DFT-r2SCAN run on LaCuZn2Ga in Imm2 finished: electrons per atom (filled shells, Zn 3d) = 9.9, band centre from the Fermi level (filled shells, Zn 3d) = -7.28 eV, electrons per atom (filled shells, Ga 4s) = 1.4, band centre from the Fermi level (filled shells, Ga 4s) = -6.24 eV, electrons per atom (filled shells, Ga 4p) = 2.9, band centre from the Fermi level (filled shells, Ga 4p) = -2.43 eV
r2SCAN+rVV10 run on Y₆Bi₂SbSe₃ in C2/m finished: electrons per atom (filled shells, Y 4d) = 2.1, electrons per atom (filled shells, Bi 6s) = 1.6, band centre from the Fermi level (filled shells, Bi 6s) = -11.44 eV, electrons per atom (filled shells, Bi 6p) = 3.8, band centre from the Fermi level (filled shells, Bi 6p) = -2.80 eV, electrons per atom (filled shells, Sb 5s) = 1.5
DFT-r2SCAN run on CsNb(PO₄)₂ in C2/m finished: electrons per atom (filled shells, O 2p) = 5.0, band centre from the valence band top (filled shells, O 2p) = -2.76 eV
DFT-r2SCAN run on LaPdGe in P-6m2 finished: electrons per atom (filled shells, La 5d) = 2.0, band centre from the Fermi level (filled shells, La 5d) = -2.45 eV, electrons per atom (filled shells, La 4f) = 0.2, band centre from the Fermi level (filled shells, La 4f) = -1.60 eV, electrons per atom (filled shells, Pd 4d) = 9.2, band centre from the Fermi level (filled shells, Pd 4d) = -3.19 eV
DFT-r2SCAN run on RbKPb₂F₆ in Amm2 finished: electrons per atom (filled shells, Rb 4p) = 6.0, band centre from the valence band top (filled shells, Rb 4p) = -9.44 eV, electrons per atom (filled shells, K 3p) = 6.0, band centre from the valence band top (filled shells, K 3p) = -12.11 eV, electrons per atom (filled shells, Pb 6s) = 1.8, band centre from the valence band top (filled shells, Pb 6s) = -5.10 eV
DFT-r2SCAN run on La₃Rh₇P₂ in Cmmm finished: electrons per atom (filled shells, P 3p) = 3.4, band centre from the Fermi level (filled shells, P 3p) = -4.92 eV
r2SCAN+rVV10 run on KYI₄ in C2/m finished: electrons per atom (filled shells, K 3p) = 6.0, band centre from the valence band top (filled shells, K 3p) = -12.76 eV, electrons per atom (filled shells, Y 4d) = 1.7, electrons per atom (filled shells, I 5p) = 5.4, band centre from the valence band top (filled shells, I 5p) = -1.39 eV
r2SCAN+U run on Tutton salt Rb₂Cu(SO₄)₂·6H₂O finished: electrons per atom (filled shells, S 3p) = 1.2, band centre from the valence band top (filled shells, S 3p) = -5.86 eV, electrons per atom (filled shells, O 2p) = 5.0, band centre from the valence band top (filled shells, O 2p) = -3.27 eV